DFT results

Cu₃InO₂ (R3̄m), substitutional Pb on the In site (PbIn), sublattice concentration 1/4
functional: DFT (PBE)
lattice parameter a: 5.921 Å
c: 9.854 Å
⟨dNN⟩ (dopant site, 2-fold coordination): 2.530 Å
per-atom volume change ΔV/V0: -0.085 %

Ga₅InAs₃Sb₃ (Cm)
functional: DFT (PBE)
lattice parameter a: 14.21 Å
lattice parameter b: 4.286 Å
c: 12.10 Å
density ρ: 5.246 g/cm3
⟨dNN⟩: 2.571 Å
β (conventional cell): 115.2 °

ordered W₀.₅Mo₀.₅STe (P3m1)
functional: PBE+D3(BJ)
lattice parameter a: 3.313 Å
c: 25.82 Å

AlLaCaO₄ (I4mm)
functional: DFT (PBE)
lattice parameter a: 3.736 Å
c: 12.37 Å

GaInNAs (P3m1)
functional: DFT (PBEsol)
lattice parameter a: 3.623 Å
c: 6.578 Å
density ρ: 6.074 g/cm3
⟨dNN⟩: 2.239 Å
shortest interatomic distance: 2.141 Å

TiZrHfGeO₈ (I4̄)
functional: DFT (PBEsol)
lattice parameter a: 4.899 Å
c: 10.41 Å

AlSc₂N₃ (P3̄m1)
functional: DFT (PBE)
lattice parameter a: 3.101 Å
c: 7.542 Å
density ρ: 4.202 g/cm3
⟨dNN⟩: 2.171 Å
shortest interatomic distance: 2.119 Å

ordered NbAs₀.₅P₀.₅ (Imm2), substitutional Ge on the As site (GeAs), 11.1% Ge substitution
functional: DFT (PBEsol)
lattice parameter a: 3.355 Å
lattice parameter b: 3.409 Å
c: 11.44 Å
⟨dNN⟩ (dopant site, 6-fold coordination): 2.604 Å
per-atom volume change ΔV/V0: 0.055 %

ScBiO2Te (I4mm), Cd substituting for Bi, 1 in 5
functional: DFT (PBE)
lattice parameter a: 3.847 Å
c: 12.65 Å
⟨dNN⟩ (dopant site, 4-fold coordination): 2.459 Å
per-atom volume change ΔV/V0: 0.312 %

2H-SiC (P63mc), Al substituting for Si, under -0.5% of biaxial strain in the (0001) plane, 5.56% Al
functional: DFT (PBEsol)
lattice parameter a: 3.062 Å
c: 5.083 Å
⟨dNN⟩ (dopant site, 4-fold coordination): 1.974 Å
per-atom volume change ΔV/V0: 0.534 %

LuYO₃ (P6₃/mmc)
functional: DFT (PBEsol)
lattice parameter a: 3.632 Å
c: 12.60 Å
density ρ: 7.197 g/cm3
⟨dNN⟩: 2.171 Å
shortest interatomic distance: 2.097 Å

ordered PtGe₀.₅Si₀.₅ (Pmc2₁)
functional: DFT (PBEsol)
lattice parameter a: 3.654 Å
lattice parameter b: 6.005 Å
c: 5.653 Å
density ρ: 13.14 g/cm3
⟨dNN⟩: 2.434 Å
shortest interatomic distance: 2.395 Å

ordered W₀.₅Mo₀.₅GeSi (P4mm)
functional: DFT (PBEsol)
lattice parameter a: 3.252 Å
c: 8.011 Å

AcN (P6₃mc), substitutional La on the Ac site (LaAc), sublattice concentration 1/18
functional: r2SCAN meta-GGA
lattice parameter a: 4.279 Å
c: 6.250 Å
⟨dNN⟩ (dopant site, 4-fold coordination): 2.462 Å
per-atom volume change ΔV/V0: -0.696 %

rutile TiO2 (P42/mnm)
functional: DFT (PBEsol)
lattice parameter a: 4.598 Å
c: 2.947 Å
density ρ: 4.257 g/cm3
⟨dNN⟩: 1.947 Å
shortest interatomic distance: 1.947 Å
experimental value: a = 4.584, c = 2.953 Å (rutile), density 4260 kg/m³ (rutile, 298 K)

ordered TiGe₀.₅Si₁.₅ (C2)
functional: DFT (PBE)
lattice parameter a: 4.872 Å
lattice parameter b: 8.371 Å
c: 4.952 Å
density ρ: 4.768 g/cm3
⟨dNN⟩: 2.568 Å
average distance d_avg from Ti to the 10 nearest atoms: 2.712 Å